crystal, space group, case, functional, remark, substitution energy [eV]
Cs2ScCl5, P4/mmm, "Hf_{Sc} center, 1-in-4 replacement", TM, doubtful: it includes the strain energy of another functional's geometry, 2.29